Calculated properties

Q: What does GGA-PBEsol give for sodium monouranate (Na2UO4) (space group Pbam) (+3% shear strain between [010] and [100])?
A: The hole mass (harmonic mean over directions) is 3.474 m_e, the energy relative to the unstrained cell is 1.076 meV/atom and the shear stress is 0.825 GPa.

Q: What does r²SCAN give for Fe6 In1 Sb1 (space group P4/mmm) (+3.6% biaxial strain in the (001) plane)?
A: The volume is 14.4 Å³ per atom.

Task: estimate the LDA result for Ga1 N4 (space group C2/m) (remark: doubtful: it includes the strain energy of another functional's geometry).
Answer: formation energy 0.15 eV per atom

Task: estimate the MACE-MPA-0 (machine-learned potential) result for C2 Mo2 N4 Nb3 V1 (space group Cm).
Answer: formation energy -0.58 eV per atom